First-principles data

crystal & case & functional & remark & result \\
\hline
the reaction Mo(CH3)Cl* → MoCl* + CH3* on Mo(321) & - & rev-vdW-DF2 & this method missed its lab check & activation barrier from the adsorbed reactant 0.21 eV \\
Al(C₂H₅)₃Cl(ads) → Al(C₂H₅)₃(ads) + Cl(ads) on Al-terminated θ-phase CuAl₂(001) & - & rev-vdW-DF2 & this method missed its lab check; the saddle is mainly another motion than the bond's breaking & activation barrier from the adsorbed reactant 0.41 eV \\
H-H bond scission in adsorbed H₂ to give 2 H* on Ir(111) precovered by 13.6 F nm⁻² & surface cell area 1.03 nm² & RPBE//rev-vdW-DF2 & - & activation barrier from the adsorbed reactant 0.35 eV; reverse activation barrier from the separately adsorbed products 0.33 eV; energy of the transition state relative to the gas-phase reactant -0.14 eV \\
elementary step AlF₂* + * → AlF* + F* on Rh(211) & - & rev-vdW-DF2 & this method missed its lab check & activation barrier from the adsorbed reactant 0.74 eV \\
reaction Ti(cyclo[CCHCHCHCH])(N(CH3)2)3* → Ti(N(CH3)2)3* + cyclo[CCHCHCHCH]* on Al-terminated γ-TiAl(110) & - & optB88-vdW//rev-vdW-DF2 & the same calculation in rev-vdW-DF2 missed its lab check; a lower path, on which other bonds change too, may exist; the barrier may be too low, as DFT didn't follow the whole path & activation barrier from the adsorbed reactant 0.62 eV \\
reaction C2* → 2 C* on Ni-terminated δ-Ni2Si(100) (axes b < a < c) & - & optB88-vdW//rev-vdW-DF2 & the same calculation in rev-vdW-DF2 missed its lab check; the surface itself rearranges & activation barrier from the adsorbed reactant 2.26 eV \\
the reaction NH2NH* → NH2N* + H* on Ru(0001) & - & rev-vdW-DF2 & this method missed its lab check & activation barrier from the adsorbed reactant 1.28 eV \\
the reaction Si2H6* → SiH3SiH2* + H* on Si-terminated tetragonal MoSi2(112) precovered with 16.9 Si per nm² & 1.24 nm² cell & optB88-vdW//rev-vdW-DF2 & the same calculation in rev-vdW-DF2 missed its lab check on clean surfaces' barriers; the surface itself rearranges; the layer rearranges into a lower form than its reference; the layer has a lower arrangement that the search missed; counts from the reactant's rearranged layer & activation barrier from the adsorbed reactant 0.35 eV; reverse activation barrier from the separately adsorbed products 1.67 eV \\